Calculated properties

DFT-r2SCAN predicts that inverse perovskite AlTi3N has a Vzz at the Ti nucleus of -9.06 ×10²¹ V/m², a Ti-site field-gradient asymmetry parameter of 0.00, a Ti NQCC (absolute value) of 54.1 MHz, a highest NQR transition frequency for Ti of 11.6 MHz, a Vzz at the Al nucleus of 0.00 ×10²¹ V/m² and a Vzz at the N nucleus of 0.00 ×10²¹ V/m².
DFT-r2SCAN predicts that hexagonal ordered Zr0.5Ti0.5Sb0.5P0.5 (space group P-6m2, hexagonal) has a Vzz at the Zr nucleus of -1.17 ×10²¹ V/m², a Zr-site field-gradient asymmetry parameter of 0.00, a Zr NQCC (absolute value) of 4.96 MHz, a highest NQR transition frequency for Zr of 1.49 MHz, a Vzz at the Ti nucleus of -1.22 ×10²¹ V/m² and a Ti-site field-gradient asymmetry parameter of 0.00.
DFT-r2SCAN predicts that KClO4 (space group Pnma) has a Vzz at the K nucleus of -0.80 ×10²¹ V/m², a K-site field-gradient asymmetry parameter of 0.39, a K NQCC (absolute value) of 1.17 MHz, a highest NQR transition frequency for K of 0.601 MHz, a Vzz at the Cl nucleus of -0.18 ×10²¹ V/m² and a Cl-site field-gradient asymmetry parameter of 0.72.
r2SCAN+U gives trigonal CrSrAsO6 (space group P312, trigonal) a Vzz at the O nucleus of 6.72 ×10²¹ V/m², an O-site field-gradient asymmetry parameter of 0.71, an O NQCC (absolute value) of 4.16 MHz and a highest NQR transition frequency for O of 1.15 MHz.
r2SCAN+U gives triclinic Cs2Fe2O9P2 (space group P-1, triclinic) a Vzz at the Cs nucleus of 6.48 ×10²¹ V/m², a Cs-site field-gradient asymmetry parameter of 0.49, a Cs NQCC (absolute value) of 0.537 MHz, a highest NQR transition frequency for Cs of 0.112 MHz, a Vzz at the Fe nucleus of -5.18 ×10²¹ V/m² and a Fe-site field-gradient asymmetry parameter of 0.21.
r2SCAN+rVV10 gives triclinic C11H9Cl2NO6 (space group P-1, triclinic) a Vzz at the N nucleus of 1.96 ×10²¹ V/m², a N-site field-gradient asymmetry parameter of 0.25, a N NQCC (absolute value) of 0.967 MHz and a highest NQR transition frequency for N of 0.786 MHz.
DFT-r2SCAN gives orthorhombic MgRbCs2F5 (space group Immm, orthorhombic) a Vzz at the Cs nucleus of -14.7 ×10²¹ V/m², a Cs-site field-gradient asymmetry parameter of 0.00, a Cs NQCC (absolute value) of 1.22 MHz, a highest NQR transition frequency for Cs of 0.260 MHz, a Vzz at the Rb nucleus of 6.79 ×10²¹ V/m² and a Rb-site field-gradient asymmetry parameter of 0.05.
DFT-r2SCAN gives Cr2N (space group P2/c) a Vzz at the Cr nucleus of 2.11 ×10²¹ V/m², a Cr-site field-gradient asymmetry parameter of 0.43, a Cr NQCC (absolute value) of 7.66 MHz, a highest NQR transition frequency for Cr of 3.95 MHz, a Vzz at the N nucleus of 0.65 ×10²¹ V/m² and a N-site field-gradient asymmetry parameter of 0.49.
r2SCAN+U+rVV10 gives monoclinic C2H12Fe2N2O10P2 (space group P2_1/c, monoclinic) a Vzz at the N nucleus of 2.84 ×10²¹ V/m², a N-site field-gradient asymmetry parameter of 0.37, a N NQCC (absolute value) of 1.40 MHz, a highest NQR transition frequency for N of 1.18 MHz, a Vzz at the Fe nucleus of 4.41 ×10²¹ V/m² and a Fe-site field-gradient asymmetry parameter of 0.48.
DFT-r2SCAN gives orthorhombic Zn3CuBa2 (space group Fmmm, orthorhombic) a Vzz at the Cu nucleus of 5.09 ×10²¹ V/m², a Cu-site field-gradient asymmetry parameter of 0.09, a Cu NQCC (absolute value) of 27.1 MHz and a highest NQR transition frequency for Cu of 13.6 MHz.
DFT-r2SCAN gives monoclinic ZrCu2TeSeS (space group C2/m, monoclinic) a Vzz at the Se nucleus of -13.7 ×10²¹ V/m², a Se-site field-gradient asymmetry parameter of 0.27, a Vzz at the S nucleus of 4.62 ×10²¹ V/m², a S-site field-gradient asymmetry parameter of 0.69, a S NQCC (absolute value) of 7.76 MHz and a highest NQR transition frequency for S of 4.17 MHz.
DFT-r2SCAN predicts that orthorhombic Fe2Sc3Ge7 (space group Cmmm, orthorhombic) has a Vzz at the Fe nucleus of -0.86 ×10²¹ V/m² and a Fe-site field-gradient asymmetry parameter of 0.46.
r2SCAN+rVV10 gives La2Sc2Bi2P (space group I4/mmm) a Vzz at the La nucleus of -11.1 ×10²¹ V/m², a La-site field-gradient asymmetry parameter of 0.00, a La NQCC (absolute value) of 55.1 MHz, a highest NQR transition frequency for La of 11.8 MHz, a Vzz at the Sc nucleus of -9.52 ×10²¹ V/m² and a Sc-site field-gradient asymmetry parameter of 0.08.
r2SCAN+rVV10 predicts that tetragonal Sn2LaSb (space group P4/mmm, tetragonal) has a Vzz at the La nucleus of 4.00 ×10²¹ V/m², a La-site field-gradient asymmetry parameter of 0.00, a La NQCC (absolute value) of 19.9 MHz, a highest NQR transition frequency for La of 4.27 MHz, a Vzz at the Sn nucleus of 15.8 ×10²¹ V/m² and a Sn-site field-gradient asymmetry parameter of 0.30.
DFT-r2SCAN predicts that monoclinic K2IF7 (space group C2/c, monoclinic) has a Vzz at the K nucleus of 1.25 ×10²¹ V/m², a K-site field-gradient asymmetry parameter of 0.81, a K NQCC (absolute value) of 1.82 MHz, a highest NQR transition frequency for K of 1.00 MHz, a Vzz at the I nucleus of -6.22 ×10²¹ V/m² and an I-site field-gradient asymmetry parameter of 0.71.
DFT-r2SCAN gives Mn3Ge (space group Pmmn) a Vzz at the Ge nucleus of -2.19 ×10²¹ V/m², a Ge-site field-gradient asymmetry parameter of 0.00, a Ge NQCC (absolute value) of 10.4 MHz and a highest NQR transition frequency for Ge of 1.73 MHz.
r2SCAN+rVV10 predicts that orthorhombic Bi3Fe2La7 (space group Cmmm, orthorhombic) has a Vzz at the Fe nucleus of -3.27 ×10²¹ V/m² and a Fe-site field-gradient asymmetry parameter of 0.87.
r2SCAN+rVV10 predicts that tetragonal C12H8CdN2O4S (space group P-42_1m, tetragonal) has a Vzz at the Cd nucleus of 3.43 ×10²¹ V/m², a Cd-site field-gradient asymmetry parameter of 0.80, a Vzz at the O nucleus of 13.7 ×10²¹ V/m², an O-site field-gradient asymmetry parameter of 0.16, an O NQCC (absolute value) of 8.48 MHz and a highest NQR transition frequency for O of 2.53 MHz.
DFT-r2SCAN predicts that monoclinic Au11CuLa (space group C2/m, monoclinic) has a Vzz at the Cu nucleus of 3.16 ×10²¹ V/m², a Cu-site field-gradient asymmetry parameter of 0.61, a Cu NQCC (absolute value) of 16.8 MHz and a highest NQR transition frequency for Cu of 8.93 MHz.
DFT-r2SCAN gives triclinic MoYbO4Cl (space group P-1, triclinic) a Vzz at the Mo nucleus of 3.31 ×10²¹ V/m², a Mo-site field-gradient asymmetry parameter of 0.74, a Mo NQCC (absolute value) of 1.76 MHz, a highest NQR transition frequency for Mo of 0.487 MHz, a Vzz at the Cl nucleus of -4.62 ×10²¹ V/m² and a Cl-site field-gradient asymmetry parameter of 0.67.
r2SCAN+U predicts that orthorhombic MgV2O5B (space group Pbam, orthorhombic) has a Vzz at the Mg nucleus of -1.89 ×10²¹ V/m², a Mg-site field-gradient asymmetry parameter of 0.12, a Mg NQCC (absolute value) of 9.12 MHz, a highest NQR transition frequency for Mg of 2.73 MHz, a Vzz at the B nucleus of 2.72 ×10²¹ V/m² and a B-site field-gradient asymmetry parameter of 0.05.
DFT-r2SCAN predicts that La8Rh2Ir3 (space group C2/m) has a Vzz at the Rh nucleus of -4.44 ×10²¹ V/m² and a Rh-site field-gradient asymmetry parameter of 0.79.
r2SCAN+rVV10 predicts that orthorhombic PaO2Cl (space group Cmcm, orthorhombic) has a Vzz at the Pa nucleus of 36.8 ×10²¹ V/m², a Pa-site field-gradient asymmetry parameter of 0.03, a Vzz at the Cl nucleus of -4.73 ×10²¹ V/m², a Cl-site field-gradient asymmetry parameter of 0.53, a Cl NQCC (absolute value) of 9.35 MHz and a highest NQR transition frequency for Cl of 4.89 MHz.
DFT-r2SCAN predicts that orthorhombic Sc3YAs4 (space group Cmmm, orthorhombic) has a Vzz at the Y nucleus of -0.24 ×10²¹ V/m² and an Y-site field-gradient asymmetry parameter of 0.72.